Q: What does RPBE//rev-vdW-DF2 give for the surface reaction Ni(CH3)Cl_ads → NiCl_ads + CH3_ads at the Al/Ni-terminated (110) surface of NiAl (remark: this method puts whole depositions too far uphill)?
A: The ΔE_rxn (species adsorbed separately) is 0.45 eV.

Q: What does harmonic transition-state theory on rev-vdW-DF2 give for surface decomposition of SiClN(CH3)2* to SiN(CH3)2* + Cl* on the Si termination of Mo3Si(110) (remark: this method missed its lab check on barriers)?
A: The log10 kf(200 °C) in s⁻¹ is 8.0, the log10 kf(300 °C) in s⁻¹ is 9.1, the log10 kf(400 °C) in s⁻¹ is 9.9 and the log10 kb (s⁻¹ per site, unit coverages) at 300 °C is 11.0.

Q: What does harmonic transition-state theory on RPBE//rev-vdW-DF2 give for the reaction Ru(dmbd)(CO)3* → Ru(CO)3* + dmbd* on Ru(0001) precovered with 7.5 H per nm² (1.59 nm² cell, dmbd: 2,3-dimethylbutadiene) (remark: a ligand is bound by another atom than usual; DFT didn't follow the whole path; may be too fast, as any rise to the separated fragments isn't counted)?
A: The log10 kf(200 °C) in s⁻¹ is 0.5, the log10 kf(300 °C) in s⁻¹ is 2.8 and the log10 kf(400 °C) in s⁻¹ is 4.5.

Task: estimate the HSE06 on r2SCAN geometries result for an O atom (bonded to 1 In, 1 Ga and 1 Zn; to 2 In, 1 Ga and 1 Zn without the defect; 3.16 Å from the defect) at interstitial H (charge -1; as a hydroxyl; nearest metals Ga at 2.5 Å, Zn at 2.7 Å, In at 2.8 Å, In at 3.1 Å and In at 3.1 Å) in underdense amorphous InGaZnO4 of density 4.75 g/cm³ (remark: such values missed their lab check; a learned potential made the glass; metals trap two of the electrons, and in HSE06 such forms are almost never as stable as charge +1; includes a lasting rearrangement of the glass; the sign means little, as η is near 1).
Answer: oxygen-17 quadrupolar coupling C_Q -3.42 MHz

Q: What does rev-vdW-DF2 give for the reaction Rh(EtCp)(cod)* + O* → Rh(cyclo[CH2CH2CHCHCH2CHCHCH])(EtCp)* + OH* on Rh(111) (cod: 1,5-cyclooctadiene)?
A: The d(C–H) at the transition state for the bond being cleaved is 1.50 angstrom, the forming H-O bond distance at the TS is 1.13 angstrom, the ν‡ (magnitude of the imaginary frequency, fixed slab) is 857 cm^-1, the q_ads(TS), net Bader charge is -0.53 e and the zero-point energy correction to the forward activation energy is -0.21 eV.

Task: estimate the transition-state theory on r2SCAN+rVV10 result for the reaction WF5* + H2 → WHF4* + HF on amorphous Al2O3 with 7.2 OH per nm², carrying the product of O-H* + WF6 → O-WF5* + HF (10 Pa gas pressure, 1.11 nm² cell) (remark: not checked against measurements; one patch of a glass that a learned potential made; the precursor's own reaction is doubtful; the slab has a lower form).
Answer: activation energy of the reaction from the adsorbed state, from the local Arrhenius slope at 250 °C 1.68 eV, log₁₀ of the Arrhenius prefactor for the surface reaction starting from the adsorbed state, in s⁻¹, at 250 °C 11.0, log k (base 10, k in s⁻¹) for the surface reaction from the adsorbed state at 250 °C -5.2, log kb (base 10, backward reaction, s⁻¹) at 250 °C 5.5, Arrhenius activation energy for product desorption into the gas phase at 250 °C 0.82 eV and log10 A (s⁻¹) for desorption of the gaseous product at 250 °C 15.9

Task: estimate the r²SCAN result for 1/6[11-2](111) slip in cubic gallium monoarsenide in F-43m (glide-set plane, 2% in-plane biaxial compression).
Answer: slip vector magnitude 2.268 angstrom

Q: What does LDA give for Ga-doped wurtzite AlN with Ga on 16.7% of cation sites (zero pressure, one Al40Ga8N48 SQS) (remark: the same calculation in r2SCAN+rVV10 missed its lab check)?
A: The piezoelectric coupling coefficient kt^2 is 6.0 %.

Q: What does r²SCAN give for arsenic replacing silicon in orthorhombic silicon carbodiimide nitride in Aea2?
A: The nearest-neighbour distance dNN of As (neighbour: N), charge +1 is 1.76 angstrom, the Δr(As) from the lattice site, q = +1 is 0.05 angstrom, the nearest-neighbour distance dNN of As (neighbour: N), charge 0 is 1.85 angstrom, the Δr(As) from the lattice site, q = 0 is 0.29 angstrom, the nearest-neighbour distance dNN of As (neighbour: N), charge -1 is 1.91 angstrom and the Δr(As) from the lattice site, q = -1 is 0.43 angstrom.

Q: What does rev-vdW-DF2 give for adsorbed RhH(PF3)2 on Al/Rh-terminated RhAl(110) (remark: this method missed its lab check)?
A: The ΔEf [Rh(s), HF(g), PH3(g), H2(g) reference] is -5.59 eV.

Q: What does ωB97M-V/C-PCM//B3LYP-D4 give for the aqueous process that converts HCl + In(OH)2(OGa(OH)2(H2O))(H2O) to GaCl(OH)2(H2O) + In(OH)3(H2O) (purely implicit solvation in pure water, undissociated molecules at 1 M) (remark: checked against only a few measurements)?
A: The Gibbs free energy of reaction at 25 °C is -20.1 kJ mol⁻¹.

Q: What does HSE give for the carbon interstitial in α-calcium difluoride (remark: a lower state may be missing; the host's gap may be too narrow; this method missed its lab check)?
A: The trap level Et − Ev (2+/+) is 3.78 eV, the trap depth Ec − Et (2+/+) is 5.66 eV, the trap level Et − Ev (+/0) is 4.81 eV, the trap depth Ec − Et (+/0) is 4.63 eV, the trap level Et − Ev (0/-) is 6.80 eV and the trap depth Ec − Et (0/-) is 2.64 eV.

Q: What does transition-state theory on HSE06-D3(BJ)//r2SCAN+rVV10 give for bis(dimethylamino)dimethylsilane adsorbed on (0001) surface of β-Si3N4 with 6.0 OH and 6.0 NH groups per square nanometre (A = 1.50 nm² per cell) (remark: not checked against measurements; the slab has a lower form)?
A: The activation energy of non-dissociative desorption at 250 °C (Arrhenius) is 0.93 eV, the base-10 logarithm of the rate constant for desorption of the intact molecule in s⁻¹ at 150 °C is 7.1, the base-10 logarithm of the rate constant for desorption of the intact molecule in s⁻¹ at 250 °C is 9.3, the base-10 logarithm of the rate constant for desorption of the intact molecule in s⁻¹ at 350 °C is 10.7 and the base-10 logarithm of the rate constant for desorption of the intact molecule in s⁻¹ at 450 °C is 11.7.

Q: What does r²SCAN give for ruthenium interstitial in amorphous SiOCN with 11% hydrogen (charge state 0, averaged over cells) (remark: not checked against measurements; the glass is a bond-switching model; an electronic state is unsure; a lower path may be missing)?
A: The migration barrier over 10 Å from the lowest-energy site is 2.91 eV.

Task: estimate the GGA-PBEsol result for Pd at the Σ3 (111)[1-10] symmetric tilt grain boundary in bcc Mo (one solute atom per 0.69 nm²) (remark: only its sign in r2SCAN was checked against measurements).
Answer: Rice-Wang change in cleavage work per impurity atom (negative when embrittling), impurity at its minimum-energy site on either cleaved surface -0.36 eV

Task: estimate the HISS result for the hydrogen interstitial complexed with zirconium replacing hafnium in monoclinic hafnium(IV) oxide in P21/c (total spin moment of 1 μB in the 0 charge state and 0 μB in the -1 charge state, with a metastable structure in the 0 charge state) (remark: one charge is never the lowest (negative U); one vibration describes it poorly; such barriers missed their lab check, and real ones can be far lower).
Answer: height of the crossing point above the initial-state minimum in the configuration coordinate diagram, electron capture at q = 0 0.27 eV and Marcus activation energy for electron capture by the defect in charge state 0 0.22 eV